{"formula": "cobalt nickel silicide (Co2Ni3Si10)", "sg": "Immm", "case": "uniaxial strain ε = +0.8% along [010]", "xc": "MACE-MPA-0 (machine-learned potential)", "E(ε) − E(0) [meV atom⁻¹]": 0.295, "axial stress under uniaxial loading (tensile positive) [GPa]": 0.892}
{"formula": "NaNbS2", "sg": "P63/mmc", "case": "-1.5% biaxial strain in the (0001) plane", "xc": "PET-MAD-S 1.6 (machine-learned potential)", "E(ε) − E(0) [meV atom⁻¹]": 5.267, "average of the two in-plane principal stresses (tension taken as positive) [GPa]": -3.174}
{"formula": "B1 AlN", "case": "+1.6% biaxial strain in (111), no Poisson relaxation", "xc": "r2SCAN", "E(ε) − E(0) [meV atom⁻¹]": 9.634, "average of the two in-plane principal stresses (tension taken as positive) [GPa]": 11.65}
{"formula": "MgFeCr4O8", "sg": "Imm2", "case": "+1.5% uniaxial strain along [100]", "xc": "SevenNet-0 (machine-learned potential)", "remark": "doubtful", "E(ε) − E(0) [meV atom⁻¹]": 0.794, "axial stress under uniaxial loading (tensile positive) [GPa]": 1.593}
{"formula": "CaMoS2Cl", "sg": "I-4m2", "case": "uniaxial strain ε = +3% along [100]", "xc": "PET-OMAD-S (machine-learned potential)", "E(ε) − E(0) [meV atom⁻¹]": 3.969, "axial stress under uniaxial loading (tensile positive) [GPa]": 1.831}
{"formula": "Ga3AlP2As2", "sg": "Amm2", "case": "+2.4% uniaxial strain along [010]", "xc": "PBE", "E(ε) − E(0) [meV atom⁻¹]": 4.233, "axial stress under uniaxial loading (tensile positive) [GPa]": 2.638}
{"formula": "Mg14SiBi", "sg": "Amm2", "case": "(001)-plane biaxial strain: -1.5%", "xc": "PET-OMAD-S (machine-learned potential)", "E(ε) − E(0) [meV atom⁻¹]": 2.188, "average of the two in-plane principal stresses (tension taken as positive) [GPa]": -1.035}
{"formula": "demicheleite-(Br) (BiSBr)", "sg": "Pnma", "case": "(100)-plane biaxial strain: -4.5%", "xc": "PBE+D3(BJ)", "E(ε) − E(0) [meV atom⁻¹]": 24.78, "average of the two in-plane principal stresses (tension taken as positive) [GPa]": -3.659}